First-principles data

| Compound | Symmetry | System | Theory | Remark | Isotropic ⁹¹Zr hyperfine coupling a [MHz] |
|---|---|---|---|---|---|
| ordered Hf0.5Zr0.5O2 | Pc, no. 7 | lanthanum–yttrium complex (La_Hf–Y_Hf), polar orthorhombic phase, Hf and Zr in alternate (001) planes, charge -1, spin 1/2, about C1 symmetry, nucleus: Zr with 7 O at 2.03 to 2.28 Å, 2.07 Å from the atom with the most spin | PBEsol on HSE06 geometries | this charge is never the stable one; the isotropic part is numerically unsure by about 3 MHz; the isotropic part lacks core polarization | 10.6 |
| monoclinic ZrO2 | P21/c | Al on Zr's site next to N on O's site, charge +3, spin 1/2, on the O site with 3 Zr at a mean 2.09 Å, about C1 symmetry, nucleus: Zr with 7 O at 2.03 to 2.40 Å, 3.38 Å from the atom with the most spin | r2SCAN on HSE06 geometries | the isotropic part is numerically unsure by about 3 MHz; the isotropic part lacks core polarization; in a test radical the isotropic part was over 25% off the all-electron value | -4.58 |